First-principles data

copper (Cu) (#225), interstitial carbon atom paired with a substitutional chlorine atom on the copper site, 108-site cell, 3.38 Å separation, no common host neighbours, C with 6 Cu neighbours by r2SCAN meta-GGA -> off-center displacement of Cl 0.34 Å